Calculated properties

1. H-covered Si0.5Ge0.5(001)-2×1, reaction H* + H* → H2(g) (recombinative desorption) at neighbouring atoms of two dimers in one row (Si-H and Si-H), 2.46 nm² cell: HSE06-D3(BJ)//r2SCAN+rVV10 (remark: not checked against measurements; one random arrangement of the alloy) reaction energy (to the separated products) 2.36 eV, reaction energy (to the adsorbed products, before desorption) 2.29 eV, desorption energy of the gaseous product 0.07 eV
2. two-atom system of uncharged V and Nb in free space, most stable electronic state found, E = 0 for the dissociated atoms: scalar-relativistic CCSD(T) (remark: not checked against measurements) interaction energy (1.5 Å apart) 2.181 eV, interaction energy (1.6 Å apart) -0.821 eV
3. SiO2 on Si(001) under 1.5% biaxial tension, Si dangling bond (backed by three Si, a centre of the Pb family) near the interface, at a depth of 0.9 Å in the Si from interface 1: r2SCAN (remark: one site in one model; one charge is only metastable; the same calculation in HSE06 failed its lab check) transition level above valence band of Si (+1/0) -0.30 eV, transition level above valence band of Si (0/-1) 0.54 eV
4. the gas-phase reaction AsH2(tBu) → AsH2 + tBu: r2SCAN-D4//PBE0-D3(BJ) bond dissociation enthalpy at 298 K 209.5 kJ/mol